First-principles data

We ran r²SCANh on AlInAg$_2$O$_4$ (P-3m1) and found that its calculated least direct gap is 2.85 eV, its calculated band gap with spin-orbit coupling is 1.92 eV, its density is 6.87 g/cm³ and its energy above competing phases is 98 meV/atom.